First-principles data

## Zr2MoPd [P4/mmm]
DFT (PBEsol) results
calculated electronic band gap: 0.00 eV

## SrLiO2 [P4/mmm, no. 123]
r2SCAN meta-GGA results
N(E) within ~0.2 eV of EF: 0.849 states/eV per atom
Fermi-surface average of vF: 2.385 10⁵ m/s
orientationally averaged unscreened plasma frequency: 3.657 eV
in-plane Drude plasma frequency: 4.454 eV
⟨ρλ⟩ (orientational average): 10.82 10⁻¹⁶ Ω m²
in-plane ρλ product: 7.410 10⁻¹⁶ Ω m²

## LaPtSbO6 [P312, no. 149]
DFT-LDA results
formation energy from the elements: -2.07 eV per atom

## Cd2Zn3Se5 [R3m, no. 160], lattice parameters set to Cd2Zn3S5 values
r2SCAN meta-GGA results
mean NN distance: 2.395 Å
average nearest-neighbor distance at the 4-coordinate Se site: 2.424 Å